First-principles data

1. melt-quenched amorphous InGaZnO4 (quench rate 3 K/ps), In atom (bonded to 5 O at 2.06 to 2.26 Å) (the lower in coupling of 2 such), defect-free, melt-quenched sample 1: r2SCAN (remark: such values missed their lab check, which had only other elements; a learned potential made the glass) ¹¹⁵In quadrupolar coupling constant C_Q 48 MHz, asymmetry ηQ of the quadrupole coupling tensor 0.51